Calculated properties

Si-Si bond cleavage in Si(SiH3)2(OH)-SiH3 (a cluster model of silicon) by F⁻ in aqueous solution, 4 extra explicit H2O, [etchant] = 1 M, associative pathway by r2SCAN-D4/SMD//B3LYP-D4 (remark: this method missed its lab check) -> Gibbs energy barrier at 25 °C (largest rise from the reactants or any minimum reached first) 68.1 kJ/mol, log10 of the Eyring rate per bond in s⁻¹ (25 °C, 1 mol/L of etchant) 0.9
the gas-phase reaction AlH2(EtCp) → AlH + EtCpH, EtCpH: 1-ethylcyclopentadiene by CCSD(T)//PBE0-D3(BJ) (remark: the same calculation in ωB97M-V missed its lab check on main-group barriers; a bond opens before this saddle, over an unknown barrier) -> activation enthalpy at 298 K (one step) 199.7 kJ/mol